DFT results

- Si [Fd-3m], cleavage through a sheet of Mg on Si sites in the (111) plane, 1.95 Mg per nm² or 1 per 4 primitive cells of the plane, neutral cell, cut between atomic planes 2.36 Å apart: r2SCAN meta-GGA (remark: not checked against measurements; may depend on the slab's thickness; less certain, as the guest may lift the face's reconstruction) change in relaxed work of separation per Mg atom (bulk-to-surface segregation energy, negative if embrittling) -2.56 eV, relative change in relaxed work of separation with respect to the pure crystal -26.4 %, relaxed work of separation W_sep (both surfaces combined) 2.23 J m⁻²
- Al [Fm-3m], cleavage through a sheet of Mg on Al sites in the (111) plane, 3.63 Mg per nm² or 1 per 4 primitive cells of the plane, neutral cell, cut between atomic planes 2.30 Å apart: PBEsol on rescaled r2SCAN geometries (remark: the same calculation in r2SCAN missed its lab check) change in relaxed work of separation per Mg atom (bulk-to-surface segregation energy, negative if embrittling) -0.31 eV, relative change in relaxed work of separation with respect to the pure crystal -9.0 %